crystal; symmetry; system; functional; remark; result
(100) facet of LiF; -; ligand transfer F* + Hacac → acac* + HF, which hands acac to a top Li atom (originally bonded to 5 F), surface area of 1.18 nm² per cell; HSE06-D3(BJ)//r²SCAN+rVV10; "not checked against measurements; other bonds change too"; reaction energy (from the separated reactants to the adsorbed products, before desorption) 1.04 eV
CdI2-type ZnCl2 on PtS2 in antiparallel AbC BaC stacking; -; stacking sequence read from the bottom up, capital letters denote anions, lattice-matched by strain; optB86b-vdW; not checked against measurements; "energy relative to AbC AcB stacking 0.78 meV per unit cell; interlayer spacing between the facing atomic planes 3.070 Å; electrostatic potential step (vacuum above minus below) 130.7 mV; interlayer shear mode of rigid layers 16.4 cm-1; interlayer breathing mode of rigid layers 32.8 cm-1"
Ge(110), each top Ge atom capped by one H, after adsorption of 0.7 HF nm⁻²; -; surface area of 1.36 nm² per cell; r²SCAN+rVV10; "a rebuilt layer, which a real surface needn't reach; this method missed its lab check on level shifts"; "highest occupied level of the slab's upper half (relative to vacuum) -4.88 eV; lowest unoccupied level of the slab's upper half (relative to vacuum) -3.85 eV"
V_Si with 2 H atoms added, near the interface of Si2N2O on Si(001); -; in the silicon, 3.5 Å away from interface 1; DFT-r2SCAN; "one site in one model; a nearby site is lower; a lower state of another sort isn't counted; a broken-symmetry spin state; not checked against measurements"; binding energy (positive if bound) relative to 2 free H atoms (charge -1 before and after) 6.57 eV
thermal ALD of Ni on Ni(111) using Ni(acac)2 and O3; -; doses: 10 Pa for 2 s then 100 Pa for 10 s, with 5 s purges, acac: acetylacetonate; a mean-field microkinetic model on optB88-vdW//rev-vdW-DF2 (worse than guessing on published processes); "this model missed its lab check; the growth of metal is probably false, as such processes give oxides; the model has no sink for the precursor's carbon, so any that stays limits growth; saturation is unsure, as dense layers rebuild the surface"; lowest temperature of the ALD window (scanned from 50 to 400 °C) 175 °C
RhAl; Pm-3m, No. 221; vacancy-mediated lanthanum diffusion, Al sublattice, paired with V_Al, rich limits at the elemental references or the onset of spontaneous vacancy formation, other compounds not considered; optB86b-vdW on r²SCAN geometries; "the same calculation in r2SCAN missed its lab check; an upper bound; diffusion in real samples may be far faster"; "activation energy of diffusion with equilibrium vacancies (Rh-rich) 1.52 eV; activation energy of diffusion with equilibrium vacancies (Al-rich) 3.25 eV"
clean In0.5Ga0.5As(110); -; "surface As atom (bonded to H, 2 Ga and In; 0.6 Å below the adsorbate-free surface's top heavy atom) beside reacted HCl (split into Cl (on In) and H (on As)), adsorbate coverage of 0.69 per nm²"; r²SCAN+rVV10; "the alloy is an ordered stand-in; other products may be lower"; "bond length As-H 1.50 Å; shortest bond length As-Ga 2.47 Å; longest bond length As-Ga 2.51 Å; bond length As-In 2.64 Å"
non-crystalline In–Ga–Zn oxide with [In]:[Ga]:[Zn] = 1:3:2; -; "Ga atom (bonded to 4 O; 2.67 Å from the defect) at interstitial H (charge -1; as a hydroxyl; nearest metals Zn at 2.6 Å, Zn at 2.7 Å, Ga at 2.7 Å, In at 2.8 Å and Ga at 2.9 Å)"; DFT-r2SCAN; "not checked against measurements; a learned potential made the glass; metals trap two of the electrons, and in HSE06 such forms are almost never as stable as charge +1; without the cell's charged background, about 0.2 eV higher per unit of positive charge; with the core hole its sign may differ"; "initial-state Ga 1s binding-energy shift (relative to its element's mean in the defect-free film) 0.24 eV; initial-state Ga 1s binding-energy shift (relative to the same atom without the defect) 0.15 eV"
bare Si(100), with buckled dimers (p(2×2)); -; "band of the antisymmetric deformation of CH3 bonded to N (mixed with the bend of CH bonded to two C and Hf; 12 modes per cell) at the reacting site after the step HfCp(NMe2)3 → Hf(C5H5)(NMe2)2* + NMe2*, 1.2 nm² cell"; DFT-PBEsol; the product may have lower forms; harmonic wavenumber (intensity-weighted mean) 1406 cm-1
BCl3 adsorbed on bare ZrN(100); -; coverage 0.73 per nm², intact; r²SCAN+rVV10; -; "shortest bond from adsorbate Cl to surface Zr 2.62 Å; shortest bond from adsorbate B to surface N 1.45 Å; largest change in B-Cl bond length on adsorption 0.277 Å"
Ga2O3 in the amorphous state; -; "H atom (neighbours Ga at 1.60 Å (which has 3 O); nearest O at 2.56 and 2.64 Å) at an O vacancy holding two H (charge +2; as one H on metal and a hydroxyl; the missing O was bonded to 3 Ga; nearest metals Ga at 1.9 Å, Ga at 2.3 Å, Ga at 2.5 Å, Ga at 2.7 Å and Ga at 2.9 Å)"; LAK on r²SCAN geometries; "such values missed their lab check, which had only other elements; a learned potential made the glass"; "quadrupole coupling C_Q of ²H 0.067 MHz; field-gradient asymmetry η 0.05"
monoclinic HfO2; -; pair made of a sulfur atom occupying an oxygen lattice site and an indium atom occupying a hafnium lattice site, charge 0, spin 1/2, on the O site with 3 Hf at a mean 2.08 Å, about C1 symmetry, nucleus: Hf with 6 O at 2.07 to 2.19 Å and 1 S at 2.46 Å, 2.46 Å from the atom with the most spin; r²SCAN on HSE06 geometries; "this charge is never the stable one; the isotropic part lacks core polarization"; "isotropic ¹⁷⁷Hf hyperfine coupling a -15.3 MHz; axial ¹⁷⁷Hf hyperfine coupling b (A∥ = a + 2b) -0.74 MHz"
clean AlN(10-10) surface; -; ordered monolayer of the amine C18H39N (R-NH2 → RNH2*, R = octadecyl); optB88-vdW on rev-vdW-DF2 geometries; "not checked against measurements; a small difference, which magnifies errors; at one density or more, protons moved, so the layer isn't quite the equation's product"; "reaction energy per added molecule (on going from 2.59 to 3.24 per nm², negative if favourable) -4.5 eV; reaction energy per added molecule (on going from 3.24 to 4.32 per nm², negative if favourable) -4.6 eV"
clean Nb(110) surface after uptake of 4.3 S atoms/nm²; -; reaction 1/2 S2(g) → S(surface), surface area of 0.92 nm² per cell; RPBE//r²SCAN+rVV10; r2SCAN+rVV10 missed its lab check; "mean reaction energy (from zero up to this coverage) -3.68 eV; mean reaction energy (from 3.3 per nm² up to this coverage) -3.63 eV"
reaction Rh(CH2CHCH2)3(g) + 9/4 chd(g) → Rh(s) + 15/4 C6H6(g) + 21/4 H2(g); -; chd: 1,3-cyclohexadiene; RPBE//rev-vdW-DF2; this method missed its lab check, putting depositions too far uphill; "electronic reaction energy -1.59 eV; reaction free energy with each gas at 1 bar (200 °C) -5.77 eV; reaction free energy with each gas at 1 bar (300 °C) -6.43 eV; reaction free energy with each gas at 1 bar (400 °C) -7.11 eV"
reaction Ni(tmeda)Cl2* + SiI3* → Ni(tmeda)Cl* + SiClI3* on Ni/Si-terminated NiSi(010) (axes b < a < c); -; tmeda: tetramethylethylenediamine; rev-vdW-DF2; "this method missed its lab check; an adsorbate has partly split; the surface itself rearranges; a reactant or product has no intact minimum; further bonds break past the saddle"; activation barrier from the separately adsorbed reactants 0.66 eV
TaN; Fm-3m, No. 225; free-standing (110) nanofilm (thickness 1.09 nm), 7-atomic-layer-thick film; PBEsol on rescaled r²SCAN geometries; not checked against measurements; "excess energy over the bulk crystal (0 K) 0.273 eV/atom; excess energy per nominal surface area (0 K) 2.26 J/m²"
the reaction Mo(NH2)(PF3)5* → Mo(PF3)5* + NH2* on Mo/N-terminated β-Mo2N(001); -; -; harmonic transition-state theory on rev-vdW-DF2; "this method missed its lab check on barriers; further bonds break past the saddle"; "log10 of the forward rate constant in s⁻¹ (200 °C) 7.2; log10 of the forward rate constant in s⁻¹ (300 °C) 8.2; log10 of the forward rate constant in s⁻¹ (400 °C) 8.8; log10 of the backward rate constant in s⁻¹ (300 °C, per site at unit coverages) -2.3"
β-Si3N4 (0001) surface with NH2 and NH densities of 6.0 and 6.0 nm⁻², respectively; -; "reaction N-H* + Ni(iPr-amd)2 → N-Ni(iPr-amd)* + HiPr-amd (first ligand exchange; iPr-amd = N,N'-diisopropylacetamidinato), A = 1.50 nm² per surface cell"; r²SCAN+rVV10; "this method missed its lab check on barriers; a higher saddle may lie on the way; a spin crossing wasn't calculated; the path ends above the lowest product, and the step's own rise may be far lower"; overall barrier (largest rise from any state to a later one, desorption included) 1.82 eV
non-crystalline In–Ga–Zn oxide with [In]:[Ga]:[Zn] = 3:2:1; -; "Ga atom (bonded to 5 O; to 6 O without the defect; 3.80 Å from the defect) at an O vacancy (charge +2; the missing O was bonded to 1 In, 2 Ga and 1 Zn; nearest metals Zn at 2.4 Å, Ga at 2.5 Å, In at 2.8 Å, Ga at 2.9 Å and Ga at 3.5 Å)"; DFT-r2SCAN; "not checked against measurements; a learned potential made the glass; without the cell's charged background, about 0.2 eV higher per unit of positive charge; with the core hole its sign may differ"; "initial-state Ga 1s binding-energy shift (relative to its element's mean in the defect-free film) 0.07 eV; initial-state Ga 1s binding-energy shift (relative to the same atom without the defect) 0.20 eV"
BN; F-43m; Mn on B's site, charge 0, spin 2, about D2d symmetry, nucleus: B with 4 N at 1.56 Å, 3.62 Å from the atom with the most spin, mean of 6 alike; r²SCAN on HSE06 geometries; the ground state is unsure; "quadrupole coupling eQVzz/h of ¹¹B -0.05 MHz; net spin on the atom (in its Voronoi cell) 0.000 electrons"
ordered Ga0.125Al0.875N; Cm, No. 8; gold interstitial defect, alloy with ordered site occupancies; r²SCAN with HSE06 band edges; "a lower state may be missing; not converged with the cell's size; a charge may not be stable"; "zero phonon line (hole capture at charge 0) 4.34 eV; relaxation energy (hole capture at charge 0) 1.20 eV; emission width at 300 K (hole capture at charge 0) 0.72 eV"
gas-phase reaction between AlH(CH3)2 and GeH2 yielding the insertion product AlH(GeH2CH3)(CH3); -; -; ωB97X-D3(BJ); -; "Al-C distance (broken bond, in the product) 3.70 Å; Al-C Mayer bond order (broken bond, in the product) 0.00; Al-Ge distance (new bond in the product) 2.46 Å; Al-Ge Mayer bond order (new bond in the product) 0.92; Ge-C distance (new bond in the product) 1.96 Å; Ge-C Mayer bond order (new bond in the product) 1.06"
non-crystalline In–Ga–Zn oxide with [In]:[Ga]:[Zn] = 2:1:1; -; "O atom (bonded to 2 In and 1 Ga; 2.76 Å from the defect) at an O vacancy (charge +2; the missing O was bonded to 2 Ga and 1 Zn; nearest metals Ga at 1.8 Å, Zn at 1.9 Å, Ga at 2.7 Å, Ga at 2.7 Å and Ga at 3.4 Å)"; LAK on r²SCAN geometries; "such values missed their lab check; a learned potential made the glass"; quadrupole coupling C_Q of ¹⁷O 5.38 MHz